Calculations on V_O defect in amorphous InGaZnO<sub>4</sub> (168-atom sample no. 7, Fermi level at the conduction band minimum, against ½O2) with DFT (r2SCAN) (remark: a learned potential made the glass; not checked against measurements) yield a formation energy at the most stable site (charge +2) of 1.72 eV and a formation energy at the most stable site (charge 0) of 2.66 eV.
With r²SCAN+rVV10//rev-vdW-DF2, we obtain for the reaction Zn(C2H5)(hfac)* → Zn(hfac)* + C2H5* on Cu(111) (hfac: hexafluoroacetylacetonate) (remark: the same calculation in rev-vdW-DF2 missed its lab check) an activation barrier from the adsorbed reactant of 0.22 eV and an energy of the transition state relative to the gas-phase reactant of -1.38 eV.
With PBE0-D3(BJ)//ωB97X-D3(BJ), we obtain for gas-phase negative ion formation via e⁻ + SeO<sub>2</sub>Br<sub>2</sub> → SeO<sub>2</sub>Br⁻ + Br (remark: not checked against measurements) a thermochemical threshold energy at 0 K of -2.84 eV.
Calculations on the I1 stacking fault on (0001) in AlN (space group P63mc) (under 2% compressive biaxial strain in the plane) with DFT (r2SCAN) (remark: not checked against measurements) yield a fault energy of 77.9 mJ/m².
With r²SCAN with spin–orbit coupling, we obtain for LaRe2Si2 (space group Imma) (r2SCAN structure, axes a < b < c) a ballistic conductance per area (across the (001) plane) of 0.0875 ×10¹⁵ S/m², a ballistic conductance per area (across the (100) plane) of 0.280 ×10¹⁵ S/m², a ballistic conductance per area (across the (010) plane) of 0.242 ×10¹⁵ S/m², a ballistic conductance per area (across the (110) plane) of 0.263 ×10¹⁵ S/m², a ballistic conductance per area (across the (101) plane) of 0.277 ×10¹⁵ S/m² and a ballistic conductance per area (across the (011) plane) of 0.238 ×10¹⁵ S/m².
With a collision-limit estimate on CCSD(T)//PBE0-D3(BJ), we obtain for the gas-phase reaction SnH3(OiPr) → SnH2(OiPr) + H (remark: not checked against measurements) a log10 of an upper bound on the high-pressure rate constant in s⁻¹ (200 °C) of -17.7, a log10 of an upper bound on the high-pressure rate constant in s⁻¹ (300 °C) of -11.7 and a log10 of an upper bound on the high-pressure rate constant in s⁻¹ (400 °C) of -7.4.
With DFT (r2SCAN), we obtain for cubic Ir (space group Fm-3m, no. 225) (in shear on (111) along [-1-12], other stresses relaxed) (remark: past the first instability in r2SCAN) a distance between the Ir-Ir neighbours that the load stretches most (at 17.5% shear strain) of 2.897 Å, a distance between the Ir-Ir neighbours that the load stretches most (at 19.1% shear strain) of 2.921 Å, a distance between the Ir-Ir neighbours that the load stretches most (at 21% shear strain) of 2.950 Å and a distance between the Ir-Ir neighbours that the load stretches most (at 24.5% shear strain) of 3.005 Å.
Calculations on an O atom (bonded to C, and to Si of the surface) of intact adsorbed benzaldehyde on dried amorphous SiO2, with strained, exposed Si and 1.4 free OH per nm² (coverage 0.69 per nm²) with PBEsol ΔSCF on r²SCAN+rVV10 geometries (remark: not checked against measurements; one small patch, and a learned potential made the glass; the surface is metastable, as it has a lower form; at best metastable, as a reacted form is lower) yield a core-level O 1s binding-energy shift (relative to O bonded to C in gaseous benzaldehyde) of 1.86 eV.